With r²SCAN, we obtain for S at the Σ5(001) twist GB in fcc Cu (replacing Cu, 3.13 solute atoms per nm²) (remark: the solute changed the boundary's structure) a minimum S-Cu distance of 2.32 Å, a Bader charge of the S solute of -0.83 e and a normal expansion relative to the clean grain boundary of 0.03 Å.